We ran HSE06 on orthorhombic Ru$_2$CuAl$_3$ (Cmmm) and found that its lowest zone-centre optic mode frequency (negative when imaginary) is 148.4 cm^-1.
We ran r²SCAN on tetragonal K$_2$CdPbO$_4$ (I$\bar{4}$2m) and found that its average volume per atom is 19.6 Å³/atom.
When Ag2InBO4 (I-4) is calculated with vdW-DF3-opt2, the average volume per atom is 12.5 Å³/atom.
We ran r²SCAN on BaHfSb2O8 (P-3m1) (remark: doubtful) and found that its harmonic mean of the directional hole effective masses is 2.662 mₑ.